Task: estimate the r2SCAN result for a vacant C site near the SiO2/4H-SiC interface, SiO2 on both polar faces (3.8 Å into the 4H-SiC from interface 1, the Si face, (0001), of 4H-SiC against SiO2, at a site bonded to 4 Si) (remark: one site in one model; the same calculation in HSE06 missed its lab check).
Answer: +2/+1 CTL referenced to the 4H-SiC VBM 0.97 eV, +1/0 CTL referenced to the 4H-SiC VBM 1.32 eV, 0/-1 CTL referenced to the 4H-SiC VBM 2.09 eV and -1/-2 CTL referenced to the 4H-SiC VBM 2.21 eV